GFN1-xTB (tight binding) predicts that In₅GaN₅As (space group Cm) (-2% isotropic strain within the (001) plane) has an energy difference ΔE with respect to the unstrained lattice of 4.548 meV/atom and a mean in-plane stress (negative in compression) of -2.067 GPa.
BKS (force field) gives SiO₂ (space group P2₁2₁2₁) (+2% biaxial strain parallel to (010), zero out-of-plane strain) an energy difference ΔE with respect to the unstrained lattice of 1.672 meV/atom and a mean in-plane stress (negative in compression) of 0.939 GPa.
PET-OMat-S (machine-learned potential) predicts that H₄MnAs₃NS₆ (space group R3) (+0.75% isotropic strain within the (0001) plane) has an energy difference ΔE with respect to the unstrained lattice of 0.396 meV/atom and a mean in-plane stress (negative in compression) of 0.432 GPa.
PET-MAD-S 1.6 (machine-learned potential) gives IrSn₂ (space group Fm3̄m) (+1.5% isotropic strain within the (110) plane) an energy difference ΔE with respect to the unstrained lattice of 4.145 meV/atom and a mean in-plane stress (negative in compression) of 1.995 GPa.